Simulation summary

According to DFT (r2SCAN), an O atom (bonded to 2 In and 1 Zn; 2.72 Å from the defect) at interstitial H (charge +1; as a hydroxyl; nearest metals In at 2.6 Å, In at 2.6 Å, In at 2.7 Å, Ga at 2.8 Å and Ga at 2.8 Å) in reduced-density amorphous InGaZnO4 (ρ = 5.53 g cm⁻³) (remark: not checked against measurements; a learned potential made the glass; includes a lasting rearrangement of the glass; without the cell's charged background, about 0.2 eV higher per unit of positive charge; with the core hole its sign may differ) has an initial-state chemical shift of the O 1s binding energy from its mean in the defect-free film of -0.01 eV and an initial-state oxygen 1s core-electron binding energy minus that of the same atom without the defect of 0.12 eV.